DFT results

At the HSE06 level, Al on Ge's site next to Sb on Ge's site in diamond-cubic Ge (Fd-3m) (in its lowest form at each charge) shows a change in formation energy at a hydrostatic volume change of -1.5% (charge 0) of 91 meV, a change in formation energy at a hydrostatic volume change of +1.5% (charge 0) of -88 meV, a change in formation energy at -2% biaxial strain in the (001) plane in the most favourable orientation (charge 0) of 156 meV, a change in formation energy at +2% biaxial strain in the (001) plane in the most favourable orientation (charge 0) of -155 meV, a change in formation energy at -1% strain under uniaxial stress along [110] in the most favourable orientation (charge 0) of 36 meV and a change in formation energy at +1% strain under uniaxial stress along [110] in the most favourable orientation (charge 0) of -40 meV.